Simulation summary

| formula | symmetry | method | result |
|---|---|---|---|
| Nb2MnPd | P4/mmm | DFT (r2SCAN) | imaginary dielectric function ε2 (interband only) at 3 eV 18; imaginary dielectric function ε2 (interband only) at 5 eV 11 |
| LaMgRh4 | F-43m, no. 216 | DFT (r2SCAN) | imaginary dielectric function ε2 (interband only) at 0.5 eV 71; imaginary dielectric function ε2 (interband only) at 0.75 eV 80; imaginary dielectric function ε2 (interband only) at 1 eV 70; imaginary dielectric function ε2 (interband only) at 1.25 eV 52; imaginary dielectric function ε2 (interband only) at 1.5 eV 25; imaginary dielectric function ε2 (interband only) at 2 eV 19 |
| Mg4Sn2Bi | P21/m, no. 11 | DFT (r2SCAN) | imaginary dielectric function ε2 (interband only) at 0.5 eV 83; imaginary dielectric function ε2 (interband only) at 0.75 eV 64; imaginary dielectric function ε2 (interband only) at 1 eV 50; imaginary dielectric function ε2 (interband only) at 1.25 eV 35; imaginary dielectric function ε2 (interband only) at 1.5 eV 32; imaginary dielectric function ε2 (interband only) at 2 eV 25 |
| MnRh2Ga3 | P4/mmm, no. 123 | DFT (r2SCAN) | imaginary dielectric function ε2 (interband only) at 0.5 eV 64; imaginary dielectric function ε2 (interband only) at 0.75 eV 46; imaginary dielectric function ε2 (interband only) at 1 eV 35; imaginary dielectric function ε2 (interband only) at 1.25 eV 32; imaginary dielectric function ε2 (interband only) at 1.5 eV 24; imaginary dielectric function ε2 (interband only) at 2 eV 15 |
| Sr2Pt3Al4Si | P-4m2, no. 115 | DFT (r2SCAN) | imaginary dielectric function ε2 (interband only) at 3 eV 5.6; imaginary dielectric function ε2 (interband only) at 5 eV 6.0 |
| BaCa2Si6 | Immm, no. 71 | DFT (r2SCAN) | imaginary dielectric function ε2 (interband only) at 3 eV 14; imaginary dielectric function ε2 (interband only) at 5 eV 8.2 |
| Mg2Ni5GaB2 | P4/mbm, no. 127 | DFT (r2SCAN) | imaginary dielectric function ε2 (interband only) at 3 eV 8.6; imaginary dielectric function ε2 (interband only) at 5 eV 8.5 |
| MgRu2Ge | Cmcm, no. 63 | DFT (r2SCAN) | imaginary dielectric function ε2 (interband only) at 3 eV 9.8; imaginary dielectric function ε2 (interband only) at 5 eV 8.1 |
| CoRhTe6 | R-3, no. 148 | DFT (r2SCAN) | imaginary dielectric function ε2 (interband only) at 3 eV 18; imaginary dielectric function ε2 (interband only) at 5 eV 3.5 |
| Y4CBi2 | I4/mmm | r²SCAN+rVV10 | imaginary dielectric function ε2 (interband only) at 3 eV 13; imaginary dielectric function ε2 (interband only) at 5 eV 9.7 |
| BaSn2 | I41/amd, no. 141 | DFT (r2SCAN) | imaginary dielectric function ε2 (interband only) at 3 eV 12; imaginary dielectric function ε2 (interband only) at 5 eV 6.7 |
| Zr3Pd4Ge2Si2 | Immm, no. 71 | DFT (r2SCAN) | imaginary dielectric function ε2 (interband only) at 3 eV 16; imaginary dielectric function ε2 (interband only) at 5 eV 9.5 |
| La6CoRu | R-3, no. 148 | DFT (r2SCAN) | imaginary dielectric function ε2 (interband only) at 3 eV 14; imaginary dielectric function ε2 (interband only) at 5 eV 4.5 |
| Ni2ZrGe | Cmcm, no. 63 | DFT (r2SCAN) | imaginary dielectric function ε2 (interband only) at 0.5 eV 40; imaginary dielectric function ε2 (interband only) at 0.75 eV 30; imaginary dielectric function ε2 (interband only) at 1 eV 25; imaginary dielectric function ε2 (interband only) at 1.25 eV 31; imaginary dielectric function ε2 (interband only) at 1.5 eV 31; imaginary dielectric function ε2 (interband only) at 2 eV 23 |
| Ba2Ag3SnSb4 | P-4m2, no. 115 | r²SCAN+rVV10 | imaginary dielectric function ε2 (interband only) at 0.5 eV 13; imaginary dielectric function ε2 (interband only) at 0.75 eV 8.1; imaginary dielectric function ε2 (interband only) at 1 eV 12; imaginary dielectric function ε2 (interband only) at 1.25 eV 10; imaginary dielectric function ε2 (interband only) at 1.5 eV 11; imaginary dielectric function ε2 (interband only) at 2 eV 16 |
| CuGa | Pnma, no. 62 | DFT (r2SCAN) | imaginary dielectric function ε2 (interband only) at 3 eV 16; imaginary dielectric function ε2 (interband only) at 5 eV 5.4 |